Computed values

Calculations on P1 Rh6 Sn3 Sr1 in P-6m2 with PET-OMAD-S (machine-learned potential) yield a bulk modulus of 153 GPa.
Calculations on molybdenum diphosphide in Cmc2<sub>1</sub> (at p = 3 GPa) with r2SCAN+rVV10 yield a density of states within about 0.2 eV of the Fermi level of 0.154 states/eV per atom.
With HSE06+D3(BJ), we obtain for S3 Se2 Te1 Zr3 in P3m1 (under biaxial strain of +1.6% in the (0001) plane, other dimensions fixed) a density of states within about 0.2 eV of the Fermi level of 0.119 states/eV per atom.
Calculations on Co4 Ni1 Pt2 Ru1 in R-3m with DFT (r2SCAN) yield a magnetic moment of 1.44 μB per atom.